amorphous Ta2O5 with 4.7 OH per nm², carrying the product of O-H* + Ru(acac)2(CO)2 → O-Ru(acac)(CO)2* + Hacac, H2 adsorbed, slab cell with a surface area of 1.27 nm² / transition-state theory on ωB97M-V//r2SCAN+rVV10 (remark: not checked against measurements; one patch of a glass that a learned potential made; the precursor's own reaction is doubtful; the reference surface relaxed to a lower form; the slab has a lower form) / Arrhenius activation energy of molecular desorption at 250 °C: 0.01 eV / decadic logarithm of the molecular desorption rate constant in s⁻¹ at 150 °C: 12.2 / decadic logarithm of the molecular desorption rate constant in s⁻¹ at 250 °C: 12.3 / decadic logarithm of the molecular desorption rate constant in s⁻¹ at 350 °C: 12.3 / decadic logarithm of the molecular desorption rate constant in s⁻¹ at 450 °C: 12.3
bare Cu(110) slab, MoCl5 adsorbed, slab cell with a surface area of 1.08 nm² / RPBE//r2SCAN+rVV10 (remark: not checked against measurements) / adsorption energy for molecular (undissociated) adsorption, negative if favorable: -2.18 eV